DFT results

1. product complex of the gas-phase ligand exchange Ni(acac)2 + AlH3 → NiH(acac) + AlH2(acac), triplet; acac: acetylacetonate: ωB97X-D3(BJ) distance between the Al and O atoms that become bonded in the reaction 1.83 Å, Mayer bond order (MBO) of the Al–O bond created during the reaction 1.39
2. pristine (110) facet of W, ordered monolayer of the thiol C11H24OS (R-SH → RS* + ½ H2, R = 11-hydroxyundecyl), 4.04 molecules per nm², 2 per cell: rev-vdW-DF2 (remark: not checked against measurements) energy change per molecule on reaction of the gas with the uncoated surface (negative if energy is released) -3.33 eV, area-normalised energy of reaction between the uncoated substrate and the vapour (negative when exothermic) -13.5 eV/nm², φ (uncoated substrate) 5.07 eV
3. [MoF6]²⁻ dissolved in water, octahedral, triplet: B3LYP-D4/C-PCM with 12 explicit outer waters ⟨d(Mo–F)⟩ 1.973 Å, hydrogen-bond number NHB (donor: solute, acceptor: outer waters) 0.00, no. of H-bonds accepted from outer H₂O 6
4. bare a-InGaZnO4, N atom (bonded to 2 C and Si, and to Zn of the surface) of intact adsorbed SiH3(NMe2), coverage 0.86 per nm²: PBEsol ΔSCF on r²SCAN+rVV10 geometries (remark: not checked against measurements; one small patch, and a learned potential made the glass; at best metastable, as a reacted form is lower) core-level N 1s binding-energy shift (relative to N bonded to 2 C and Si in gaseous SiH3(NMe2)) 0.14 eV
5. amorphous SiO2 with 4.1 OH per nm², tetrakis(dimethylamido)hafnium adsorbed on a full inhibitor layer of butanoic acid (bound by nPrCOOH + OH* → C4H7O2* + H2O; 3.4 per nm²), less one molecule per cell,, 1.45 nm² cell: rev-vdW-DF2//r²SCAN+rVV10 (remark: not checked against measurements; one patch of a glass that a learned potential made; the slab has a lower form) energy of molecular adsorption, with negative values meaning bound -0.82 eV
6. a-SiC:H with 42 at.% H (modeled as Si40C44H60), reaction Si-Si + H2O → Si-OH + H-Si of one molecule with one Si-Si bond, mean over 3 typical bonds: r²SCAN on r²SCAN+rVV10 geometries (remark: barely checked against measurements; the glass is a bond-switching model; probably about 0.2 eV too low, to judge by coupled cluster on molecules; many such bonds gave no path) ΔE‡ (relative to the separated gas molecule and glass) 2.75 eV, energy barrier relative to the most stable pre-reaction complex at the bond 2.82 eV
7. chlorine substituting for oxygen in amorphous indium gallium zinc oxide (In:Ga:Zn = 1:3:6): HSE06 (relaxed in HSE06) (remark: a learned potential made the glass; not checked against measurements; some of its traps are shallow in r2SCAN, and may ionise in a larger cell) standard deviation of the ε(+1/-1) transition level across defect sites 0.44 eV
8. amorphous HfO2 with 6.7 OH/nm², reaction O-H* + HfCp2Cl2 → O-Hf(C5H5)Cl2* + CpH (HfCp2Cl2 = dichlorobis(cyclopentadienyl)hafnium), 1.19 nm² cell: rev-vdW-DF2//r²SCAN+rVV10 (remark: r2SCAN+rVV10 missed its lab check on barriers; one patch of a glass that a learned potential made) activation energy Ea referenced to the adsorbed state 0.75 eV, ΔETS (vs. separated reactants) -0.42 eV
9. H/Si(111) at a coverage of one H on every top-layer Si atom, etch step (*Si)3Si• + CH2F2(g) → (*Si)3SiF + CH2F(g) (the dangling bond taking F from CH2F2), 1.15 nm² cell: transition-state theory on rev-vdW-DF2//r²SCAN+rVV10 (remark: r2SCAN+rVV10 missed its lab check on barriers; semilocal DFT tends to lower or remove radicals' barriers) log10(r/s⁻¹) for barrier crossing per vacant site from the gas at 1 Torr and 25 °C -7.4, log10(r/s⁻¹) for barrier crossing per vacant site from the gas at 1 Torr and 250 °C -2.8, log10(r/s⁻¹) for barrier crossing per vacant site from the gas at 1 Torr and 600 °C 0.0, base-10 logarithm of the first-order rate constant in s⁻¹ for reaction of the adsorbed reactant at 25 °C 0.2, base-10 logarithm of the first-order rate constant in s⁻¹ for reaction of the adsorbed reactant at 250 °C 5.5
10. Al/Ni-terminated NiAl(110) with adsorbed AlCl2I: detailed balance with unit sticking on optB88-vdW//rev-vdW-DF2 (remark: the same calculation in rev-vdW-DF2 missed its lab check on binding energies; a pose with a barely broken bond is lower; some starts fell apart, so it may be short-lived) log10 of the desorption rate constant in s⁻¹ at 200 °C -2.0, log10 of the desorption rate constant in s⁻¹ at 300 °C 1.3, log10 of the desorption rate constant in s⁻¹ at 400 °C 3.5
11. graphite (0001), one impact of a neutral 42 eV Ar atom, incident along the normal, on a line that passes 0.08 Å from C at the top and 1.36 Å from C at the top, slab at 0 K, depths below the host's highest atom, negative above it: r²SCAN molecular dynamics (remark: one trajectory, not a mean) E_kin of the projectile at 0.9 fs 42.03 eV, E_kin of the projectile at 5.5 fs 41.78 eV, E_kin of the projectile at 10.1 fs 39.63 eV, E_kin of the projectile at 15 fs 30.11 eV, E_kin of the projectile at 19.8 fs 14.13 eV, E_kin of the projectile at 22.3 fs 7.34 eV
12. the reaction Ru(tmm)(CO)3* + O* → Ru(tmm)(CO)2* + CO2* on Ru(10-15), tmm: trimethylenemethane: optB88-vdW//rev-vdW-DF2 (remark: the same calculation in rev-vdW-DF2 missed its lab check; the path may rise further; only an estimate, as no saddle converged) activation barrier with respect to the separately adsorbed reactants 1.17 eV